Compound	Symmetry	System	Method	Remark	Result
Ni₂Si	Pnma, orthorhombic	freestanding 0.37-nm-thick (010)-oriented thin film, 2 atomic layers	r²SCAN	-	electronic density of states at the Fermi energy, N(E_F) 0.936 states/(eV atom)
CoAl	Pm3̄m, cubic	disorder due to antisite defects, long-range order parameter 0.75, where 1 is ordered and 0 random, begun with parallel moments	PBEsol	from only two cells	electronic density of states at the Fermi energy, N(E_F) 0.71 states/(eV atom); excess energy per atom over the defect-free crystal 0.188 eV/atom
Sc₂Al	P6₃/mmc, hexagonal	randomly distributed Al vacancies, 5.9 per 100 lattice sites, or 18% of the Al sites	r2SCAN on PBEsol geometries	many defects may have changed form on relaxing	electronic density of states at the Fermi energy, N(E_F) 1.1 states/(eV atom)
W	Im3̄m, cubic	random substitution of tungsten by gallium, 12.0 per 100 lattice sites	PBEsol	-	electronic density of states at the Fermi energy, N(E_F) 0.47 states/(eV atom)
RuAl	Pm3̄m, cubic	random substitution of aluminum by germanium, 25.0 per 100 lattice sites, or 50% of the Al sites	r2SCAN on PBEsol geometries	-	electronic density of states at the Fermi energy, N(E_F) 0.46 states/(eV atom)
CoSi2	Fm-3m	free-standing 1.13 nm thick (110) film, 6 atomic layers, with 5 Cl atoms/nm² adsorbed in an ordered layer on the top face	RPBE on rescaled r2SCAN geometries	-	Fermi-level DOS normalized per conductor atom 0.373 states/(eV atom)
LaSi2	I41/amd	randomly placed Si vacancies, 6.2 per 100 lattice sites, or 9% of the Si sites	r2SCAN on PBEsol geometries	from only one cell	electronic density of states at the Fermi energy, N(E_F) 0.42 states/(eV atom)
Ru	P6₃/mmc, hexagonal	random substitution of ruthenium by zirconium, 6.2 per 100 lattice sites	PBEsol	-	electronic density of states at the Fermi energy, N(E_F) 0.83 states/(eV atom)
MoP	P6̄m2, hexagonal	freestanding nanowire (growth direction [21̄1̄0], diameter 1.91 nm), 64 atoms per repeat, as Mo32P32	PBEsol on rescaled r2SCAN geometries	-	electronic density of states at the Fermi energy, N(E_F) 0.682 states/(eV atom)
Al	Fm3̄m, cubic	random substitution of aluminum by germanium, 5.8 per 100 lattice sites	LDA on PBEsol geometries	-	electronic density of states at the Fermi energy, N(E_F) 0.41 states/(eV atom)
WC	P6̄m2, hexagonal	freestanding 1.28-nm-thick (0001)-oriented thin film, 9 atomic layers, both faces W-terminated, with 6.8 Cl atoms/nm² adsorbed in an ordered layer on the top face	PBEsol + non-self-consistent spin-orbit coupling on rescaled r2SCAN geometries	-	Fermi-level DOS normalized per conductor atom 0.273 states/(eV atom)
amorphous Ru35Ta65	-	melt-quenched	r2SCAN on PBEsol geometries	a learned potential made the glass	D(E_F) 0.77 states/(eV atom)